Relaxed structures from a DFT study of HfHCp adsorbed on Hf/N-terminated HfN(100)

They can include metastable forms and reference structures, such as a clean host or a free molecule. Learned potentials proposed many of the starting structures, and made any amorphous part.

A slab (C5H6Hf41N40), relaxed in rev-vdW-DF2 with the first 40 atoms held:
92
Lattice="10.1277 0 0 0 10.1277 0 0 0 25" pbc="T T F"
N 0.01 0 6
Hf 5.074 0 6
N 3.048 1.013 6
Hf 8.112 1.013 6
Hf 1.023 2.026 6
N 6.087 2.026 6
Hf 4.061 3.038 6
N 9.125 3.038 6
N 2.035 4.051 6
Hf 7.099 4.051 6
Hf 0.01 5.064 6
N 5.074 5.064 6
Hf 3.048 6.077 6
N 8.112 6.077 6
N 1.023 7.089 6
Hf 6.087 7.089 6
N 4.061 8.102 6
Hf 9.125 8.102 6
Hf 2.035 9.115 6
N 7.099 9.115 6
Hf 0.01 0 8.265
N 5.074 0 8.265
Hf 3.048 1.013 8.265
N 8.112 1.013 8.265
N 1.023 2.026 8.265
Hf 6.087 2.026 8.265
N 4.061 3.038 8.265
Hf 9.125 3.038 8.265
Hf 2.035 4.051 8.265
N 7.099 4.051 8.265
N 0.01 5.064 8.265
Hf 5.074 5.064 8.265
N 3.048 6.077 8.265
Hf 8.112 6.077 8.265
Hf 1.023 7.089 8.265
N 6.087 7.089 8.265
Hf 4.061 8.102 8.265
N 9.125 8.102 8.265
N 2.035 9.115 8.265
Hf 7.099 9.115 8.265
Hf 8.086 1.005 10.524
Hf 1.032 2.015 10.522
N 6.083 2.023 10.547
Hf 4.066 3.012 10.523
Hf 7.095 4.036 10.519
Hf 0.007 5.059 10.523
Hf 3.053 6.089 10.526
Hf 6.081 7.109 10.527
Hf 9.11 8.105 10.522
Hf 2.056 9.12 10.526
N 3.052 1.007 10.566
N 9.124 3.028 10.552
N 2.041 4.054 10.56
N 5.073 5.061 10.556
N 8.106 6.072 10.555
N 1.02 7.092 10.555
N 4.065 8.106 10.561
N 7.094 9.119 10.565
N 0.007 10.125 10.56
Hf 5.073 10.126 10.617
Hf 9.135 3.038 12.701
Hf 2.024 4.055 12.706
Hf 5.075 5.058 12.693
Hf 8.119 6.057 12.702
Hf 1.004 7.082 12.701
Hf 0.003 10.124 12.707
N 5.085 0.024 12.779
Hf 2.979 1.034 12.807
N 8.14 1.014 12.8
Hf 6.107 2.059 12.814
N 4.04 3.064 12.798
N 7.103 4.056 12.837
N 0.008 5.06 12.848
N 3.038 6.051 12.828
N 6.096 7.05 12.81
Hf 4.045 8.072 12.807
N 2.002 9.099 12.807
Hf 7.154 9.066 12.809
N 1.004 2.028 12.866
N 9.136 8.089 12.866
H 5.956 1.768 14.825
Hf 5.063 10.117 14.89
H 3.594 7.185 14.984
C 4.013 8.041 15.54
H 2.18 9.292 15.947
H 6.108 7.333 15.992
C 5.3 8.03 16.194
C 3.22 9.068 16.169
C 5.284 9.035 17.192
C 4.013 9.67 17.176
H 3.708 0.371 17.811
H 6.117 9.299 17.84

A slab (C5H6Hf41N40), relaxed in rev-vdW-DF2 with the first 40 atoms held:
92
Lattice="10.1277 0 0 0 10.1277 0 0 0 25" pbc="T T F"
N 0.01 0 6
Hf 5.074 0 6
N 3.048 1.013 6
Hf 8.112 1.013 6
Hf 1.023 2.026 6
N 6.087 2.026 6
Hf 4.061 3.038 6
N 9.125 3.038 6
N 2.035 4.051 6
Hf 7.099 4.051 6
Hf 0.01 5.064 6
N 5.074 5.064 6
Hf 3.048 6.077 6
N 8.112 6.077 6
N 1.023 7.089 6
Hf 6.087 7.089 6
N 4.061 8.102 6
Hf 9.125 8.102 6
Hf 2.035 9.115 6
N 7.099 9.115 6
Hf 0.01 0 8.265
N 5.074 0 8.265
Hf 3.048 1.013 8.265
N 8.112 1.013 8.265
N 1.023 2.026 8.265
Hf 6.087 2.026 8.265
N 4.061 3.038 8.265
Hf 9.125 3.038 8.265
Hf 2.035 4.051 8.265
N 7.099 4.051 8.265
N 0.01 5.064 8.265
Hf 5.074 5.064 8.265
N 3.048 6.077 8.265
Hf 8.112 6.077 8.265
Hf 1.023 7.089 8.265
N 6.087 7.089 8.265
Hf 4.061 8.102 8.265
N 9.125 8.102 8.265
N 2.035 9.115 8.265
Hf 7.099 9.115 8.265
N 3.046 1.01 10.547
Hf 8.123 1.002 10.522
Hf 1.029 1.999 10.523
Hf 4.057 3.024 10.519
Hf 7.097 4.046 10.523
Hf 0.015 5.076 10.526
Hf 3.043 6.097 10.527
Hf 6.072 7.092 10.522
Hf 9.146 8.107 10.526
Hf 5.048 10.121 10.524
N 6.087 2.015 10.552
N 9.131 3.042 10.56
N 2.035 4.048 10.556
N 5.068 5.059 10.555
N 8.11 6.079 10.556
N 1.027 7.093 10.562
N 4.056 8.107 10.564
Hf 2.035 9.113 10.617
N 7.097 9.112 10.56
N 0.014 10.121 10.567
Hf 6.098 2.026 12.701
Hf 9.115 3.042 12.706
Hf 2.037 4.046 12.694
Hf 5.082 5.044 12.702
Hf 8.094 6.069 12.702
Hf 7.094 9.111 12.707
N 5.103 0.001 12.799
Hf 10.071 0.02 12.808
Hf 3.069 1.047 12.814
N 1.003 2.051 12.798
N 4.065 3.044 12.837
N 7.098 4.047 12.849
N 0 5.038 12.829
N 3.059 6.037 12.809
Hf 1.006 7.06 12.81
Hf 4.118 8.053 12.807
N 9.092 8.086 12.808
N 2.049 9.139 12.779
N 8.095 1.015 12.866
N 6.099 7.076 12.866
H 2.922 0.755 14.823
Hf 2.041 9.099 14.89
H 0.551 6.182 14.989
C 0.998 7.024 15.544
H 3.096 6.288 15.928
H 9.318 8.29 16.022
C 2.301 6.991 16.161
C 0.234 8.052 16.21
C 2.327 7.984 17.17
C 1.063 8.631 17.202
H 3.183 8.228 17.796
H 0.787 9.455 17.857

A slab (C5H6Hf41N40), relaxed in rev-vdW-DF2 with the first 40 atoms held:
92
Lattice="10.1277 0 0 0 10.1277 0 0 0 25" pbc="T T F"
N 0.01 0 6
Hf 5.074 0 6
N 3.048 1.013 6
Hf 8.112 1.013 6
Hf 1.023 2.026 6
N 6.087 2.026 6
Hf 4.061 3.038 6
N 9.125 3.038 6
N 2.035 4.051 6
Hf 7.099 4.051 6
Hf 0.01 5.064 6
N 5.074 5.064 6
Hf 3.048 6.077 6
N 8.112 6.077 6
N 1.023 7.089 6
Hf 6.087 7.089 6
N 4.061 8.102 6
Hf 9.125 8.102 6
Hf 2.035 9.115 6
N 7.099 9.115 6
Hf 0.01 0 8.265
N 5.074 0 8.265
Hf 3.048 1.013 8.265
N 8.112 1.013 8.265
N 1.023 2.026 8.265
Hf 6.087 2.026 8.265
N 4.061 3.038 8.265
Hf 9.125 3.038 8.265
Hf 2.035 4.051 8.265
N 7.099 4.051 8.265
N 0.01 5.064 8.265
Hf 5.074 5.064 8.265
N 3.048 6.077 8.265
Hf 8.112 6.077 8.265
Hf 1.023 7.089 8.265
N 6.087 7.089 8.265
Hf 4.061 8.102 8.265
N 9.125 8.102 8.265
N 2.035 9.115 8.265
Hf 7.099 9.115 8.265
Hf 8.121 0.987 10.527
Hf 1.021 2.008 10.524
Hf 4.067 3.04 10.524
Hf 7.107 4.063 10.528
Hf 0.004 5.079 10.52
Hf 3.042 6.078 10.52
Hf 6.113 7.093 10.526
Hf 2.018 9.113 10.519
Hf 5.088 10.125 10.519
N 3.055 1.009 10.551
N 6.096 2.027 10.552
N 9.128 3.033 10.559
N 2.031 4.047 10.556
N 5.075 5.071 10.555
N 8.117 6.081 10.573
N 1.015 7.094 10.581
N 4.064 8.102 10.558
Hf 9.123 8.104 10.614
N 7.1 9.111 10.552
N 0.005 10.123 10.57
Hf 3.07 1.021 12.7
Hf 6.086 2.038 12.703
Hf 9.132 3.027 12.708
Hf 2.046 4.038 12.706
Hf 5.069 5.057 12.708
Hf 4.062 8.1 12.701
Hf 0.071 0.038 12.813
N 5.072 0.001 12.841
N 8.11 1.043 12.796
N 0.029 5.021 12.793
Hf 8.109 6.009 12.814
Hf 1.057 7.069 12.788
N 6.059 7.07 12.795
N 9.104 8.112 12.795
N 2.083 9.129 12.795
Hf 7.061 9.137 12.805
N 1.038 2.033 12.864
N 4.068 3.037 12.851
N 7.103 4.035 12.867
N 3.058 6.074 12.861
H 7.373 8.98 14.79
Hf 9.124 8.106 14.94
H 1.487 6.722 16.355
C 0.58 7.241 16.655
H 1.244 9.381 16.802
H 9.215 5.575 16.859
C 9.446 6.634 16.929
C 0.457 8.639 16.904
C 9.258 8.889 17.34
C 8.558 7.655 17.358
H 7.514 7.518 17.632
H 8.843 9.861 17.595

A slab (C5H6Hf41N40), relaxed in rev-vdW-DF2 with the first 40 atoms held:
92
Lattice="10.1277 0 0 0 10.1277 0 0 0 25" pbc="T T F"
N 0.01 0 6
Hf 5.074 0 6
N 3.048 1.013 6
Hf 8.112 1.013 6
Hf 1.023 2.026 6
N 6.087 2.026 6
Hf 4.061 3.038 6
N 9.125 3.038 6
N 2.035 4.051 6
Hf 7.099 4.051 6
Hf 0.01 5.064 6
N 5.074 5.064 6
Hf 3.048 6.077 6
N 8.112 6.077 6
N 1.023 7.089 6
Hf 6.087 7.089 6
N 4.061 8.102 6
Hf 9.125 8.102 6
Hf 2.035 9.115 6
N 7.099 9.115 6
Hf 0.01 0 8.265
N 5.074 0 8.265
Hf 3.048 1.013 8.265
N 8.112 1.013 8.265
N 1.023 2.026 8.265
Hf 6.087 2.026 8.265
N 4.061 3.038 8.265
Hf 9.125 3.038 8.265
Hf 2.035 4.051 8.265
N 7.099 4.051 8.265
N 0.01 5.064 8.265
Hf 5.074 5.064 8.265
N 3.048 6.077 8.265
Hf 8.112 6.077 8.265
Hf 1.023 7.089 8.265
N 6.087 7.089 8.265
Hf 4.061 8.102 8.265
N 9.125 8.102 8.265
N 2.035 9.115 8.265
Hf 7.099 9.115 8.265
Hf 8.091 1.008 10.526
Hf 1.038 2.022 10.522
Hf 4.066 3.018 10.527
Hf 7.095 4.038 10.526
Hf 0.013 5.069 10.523
Hf 3.053 6.091 10.519
Hf 6.081 7.116 10.523
N 4.064 8.104 10.547
Hf 9.115 8.113 10.522
Hf 2.061 9.122 10.524
N 0.012 0.003 10.56
Hf 5.075 0.002 10.617
N 3.054 1.008 10.564
N 6.083 2.021 10.562
N 9.128 3.036 10.556
N 2.042 4.056 10.555
N 5.074 5.067 10.556
N 8.106 6.073 10.56
N 1.023 7.1 10.552
N 7.096 9.121 10.567
Hf 0.016 0.004 12.707
Hf 9.144 3.046 12.702
Hf 2.028 4.071 12.702
Hf 5.073 5.069 12.694
Hf 8.123 6.072 12.706
Hf 1.012 7.089 12.701
N 8.145 1.029 12.808
Hf 2.992 1.062 12.808
Hf 6.103 2.055 12.81
N 4.051 3.078 12.81
N 7.11 4.077 12.829
N 0.012 5.068 12.849
N 3.045 6.071 12.837
N 6.107 7.064 12.798
Hf 4.04 8.068 12.814
N 2.007 9.114 12.799
Hf 7.167 9.094 12.808
N 5.061 10.103 12.779
N 1.011 2.039 12.866
N 9.143 8.099 12.866
H 4.188 8.359 14.823
Hf 5.074 0.012 14.889
H 6.555 2.934 14.987
C 6.12 2.087 15.543
H 7.938 0.827 15.99
H 4.023 2.811 15.957
C 6.896 1.058 16.193
C 4.823 2.111 16.176
C 6.082 0.47 17.191
C 4.815 1.112 17.18
H 3.969 0.86 17.816
H 6.37 9.771 17.837
